First-principles data

Formula	System	Method	Remark	Result
1,3-cyclohexadiene molecule adsorbed on the (111) surface of nickel	chd: 1,3-cyclohexadiene	r²SCAN+rVV10//rev-vdW-DF2	the same calculation in rev-vdW-DF2 missed its lab check	energy of adsorption (negative = exothermic) -1.96 eV; formation energy w.r.t. CH4(g) + H2(g) 5.44 eV
H2O2 precursor or gas species adsorbed on hydroxylated anatase TiO2(001), terminal OH site density 4.7/nm²	coverage 0.78 per nm², intact	RPBE-D3//r²SCAN+rVV10	not checked against measurements; the real surface's reconstruction is left out	adsorption energy, defined as E(adsorbate/surface) − E(surface) − E(free adsorbate) -0.49 eV
RuO4 adsorbed on bare AlN(10-10)	coverage 1.08 per nm², intact	RPBE-D3//r²SCAN+rVV10	not checked against measurements; partly dissociated, with a bond stretched by over 18%; the gap nearly closes, so it's sensitive to the cell and method	adsorption energy, defined as E(adsorbate/surface) − E(surface) − E(free adsorbate) -3.24 eV
AlMe2Cl adsorbed on W(110), with half a layer of O in threefold hollows (2×1)	coverage 0.88 per nm², intact	RPA@PBEsol//r²SCAN+rVV10	not checked against measurements; counts from the monomer, though the vapour can be largely dimers; at best metastable, as a reacted form is lower in r2SCAN+rVV10	adsorption energy, defined as E(adsorbate/surface) − E(surface) − E(free adsorbate) -1.67 eV
cyclo[CH(SiI3)CHCHCHCH] adsorbed on Si-terminated NiSi2(111)	-	r²SCAN+rVV10//rev-vdW-DF2	the same calculation in rev-vdW-DF2 missed its lab check	energy of adsorption (negative = exothermic) -1.84 eV; formation energy w.r.t. HI(g) + SiH4(g) + CH4(g) + H2(g) 2.65 eV
CH3CH2CH2CH3 adsorbed on Al-terminated θ-CuAl2(001)	-	rev-vdW-DF2	this method missed its lab check	energy of adsorption (negative = exothermic) -0.36 eV; formation energy w.r.t. CH4(g) + H2(g) 1.60 eV
Al(CH3)3 on Al-terminated γ-TiAl(110)	-	RPBE//rev-vdW-DF2	the same calculation in rev-vdW-DF2 missed its lab check; some starts fell apart, so it may be short-lived	energy of adsorption (negative = exothermic) -0.14 eV; E_f [reference phases: Al(s), CH4(g), H2(g)] 1.96 eV
cyclo-C(CH2CH3)(SiH3)CHCHCHCH adsorption structure on NiSi(111) with Ni/Si surface termination	-	RPBE//rev-vdW-DF2	the same calculation in rev-vdW-DF2 missed its lab check; some starts fell apart, so it may be short-lived	energy of adsorption (negative = exothermic) -0.13 eV; E_form (ref. CH4(g), SiH4(g), H2(g)) 8.19 eV